{"formula": "bixbyite In2O3", "sg": "Ia-3", "case": "defect pair of N on the O site and Zn on the In site (N_O–Zn_In), charge +1, spin 1/2, on the In site with 6 O at a mean 2.19 Å, about C1 symmetry, nucleus: In with 5 O at 2.16 to 2.20 Å and 1 N at 2.27 Å, 2.27 Å from the atom with the most spin", "xc": "PBEsol on HSE06 geometries", "remark": "the isotropic part lacks core polarization", "A_iso(¹¹⁵In) [MHz]": -108, "anisotropic ¹¹⁵In hyperfine interaction constant b (A∥ = a + 2b) [MHz]": 4.12}
{"formula": "InGaZnO4", "sg": "P2/m", "case": "defect pair of Li on the Zn site and W on the In site (Li_Zn–W_In), Ga and Zn ordered in rows, charge +1, spin 1/2, on the In site with 6 O at a mean 2.19 Å, about C1 symmetry, nucleus: In with 6 O at 2.13 to 2.29 Å, 3.34 Å from the atom with the most spin", "xc": "HSE06 hybrid DFT", "remark": "sensitive to the k-mesh; the isotropic part lacks core polarization", "A_iso(¹¹⁵In) [MHz]": 404, "anisotropic ¹¹⁵In hyperfine interaction constant b (A∥ = a + 2b) [MHz]": 5.89}
{"formula": "zinc-blende InP", "sg": "F-43m", "case": "defect pair of N on the P site and a P monovacancy (N_P–V_P), charge 0, spin 1/2, about C1 symmetry, nucleus: In with 1 N at 2.25 Å and 2 P at 2.64 Å, with the most spin", "xc": "r²SCAN on HSE06 geometries", "remark": "this charge is never the stable one; the isotropic part lacks core polarization; in a test radical the isotropic part was over 25% off the all-electron value", "A_iso(¹¹⁵In) [MHz]": 3423, "anisotropic ¹¹⁵In hyperfine interaction constant b (A∥ = a + 2b) [MHz]": 84.1}
{"formula": "monoclinic Ga2O3", "case": "defect pair of Be on the Ga site and In on the Ga site (Be_Ga–In_Ga), charge 0, spin 1/2, on the Ga site with 4 O at a mean 1.84 Å and the Ga site with 6 O at a mean 2.00 Å, about C1 symmetry, nucleus: In with 6 O at 2.06 to 2.22 Å, part of the defect, 2.22 Å from the atom with the most spin", "xc": "PBEsol on HSE06 geometries", "remark": "the isotropic part lacks core polarization", "A_iso(¹¹⁵In) [MHz]": -85.3, "anisotropic ¹¹⁵In hyperfine interaction constant b (A∥ = a + 2b) [MHz]": -2.23}